{"compound": "gamma-InSe", "space_group": "R3m", "method": "r2SCAN+D3(BJ)", "lattice parameter a [Å]": 4.024, "c [Å]": 25.31, "crystallographic density Dx [g/cm³]": 5.442, "mean nearest-neighbour distance [Å]": 2.645, "expt.": "a = 4, c = 24.946 Å (γ-3R, single crystal), density = 5.53 g/cm³ (rhombohedral)"}
{"compound": "Sc2ZrPd3", "space_group": "Immm", "method": "PBEsol", "V/N [Å3/atom]": 18.3}
{"compound": "MgCdSi2P4", "space_group": "I-4", "system": "+2.4% biaxial strain in the (001) plane", "method": "PBEsol", "frequency of the lowest Γ-point optical mode (negative values denote imaginary frequencies) [cm⁻¹]": 84.19}
{"compound": "Y2FeZnC", "space_group": "P4/mmm", "system": "+2.4% uniaxial strain along [110]", "method": "r2SCAN", "frequency of the lowest Γ-point optical mode (negative values denote imaginary frequencies) [cm⁻¹]": 49.55}
{"compound": "L12 Mn3Ge", "system": "under uniaxial strain of +2.4% in the [001] direction", "method": "r2SCAN", "remark": "without LO-TO splitting", "highest-frequency Γ mode without LO–TO splitting [cm⁻¹]": 264}
{"compound": "Ni6In2N", "space_group": "Fm-3m", "method": "SOGGA", "remark": "doubtful: the average over energy may be far from the value at the Fermi level itself, and can even change the other way", "DOS within ~0.2 eV of EF [states/eV per atom]": 0.660}
{"compound": "NbRhCu4", "space_group": "F-43m", "system": "at 9 GPa", "method": "r2SCAN", "DOS within ~0.2 eV of EF [states/eV per atom]": 0.286}
{"compound": "Ti2As", "space_group": "P4/nmm", "system": "on the lattice of Sc2As", "method": "LDA (VWN)", "DOS within ~0.2 eV of EF [states/eV per atom]": 1.257}